First-principles data

- monoclinic Hf1 O4 Sn1 [P2$_1$/c], (001)-oriented surface, 5.4 Å film: PBE0@PBE calculated smallest direct gap 4.788 eV
- NiAl7 [P-1], neutral Ni vacancy, 32-atom cell: DFT-PBEsol DOS near E$_F$ (about ±0.4 eV) 0.402 states/eV per atom
- Ni2GeSi [Pmn21], (010) surface, 5.4 Å film: DFT-PBE mean nearest-neighbour distance 2.355 Å, film thickness (nucleus to nucleus) 4.633 Å, minimum distance between any two atoms 2.295 Å
- HfZr2TiO8 [Cmmm], (010) surface, 3.4 Å film: PET-MAD-S 1.6 (machine-learned potential) E$_{surf}$ 2.07 J/m^2
- rhombohedral ordered In$_{0.5}$Ga$_{0.5}$S [R3m], isolated sheet, 3 layers: r2SCAN+D3(BJ) (remark: doubtful) E$_{vac}$ − E$_{CBM}$ 4.08 eV
- trigonal ordered Cd$_{0.5}$Hg$_{0.5}$S$_{0.5}$Se$_{0.5}$ [P3m1]: PET-MAD-S 1.6 (machine-learned potential) lowest zone-center optical phonon frequency (negative if imaginary) 31.01 cm⁻¹
- monoclinic Au1 Ga1 Ge1 Se2 Te2 [C2]: DFT-PBE calculated band gap 0.31 eV
- PdNi [R-3m], (10-10) surface, 6.2 Å film: DFT-PBE DOS near E$_F$ (about ±0.2 eV) 1.583 states/eV per atom, spin polarisation in the vicinity of the Fermi level -74.77 %, highest spin magnetic moment among all atomic sites 0.876 μB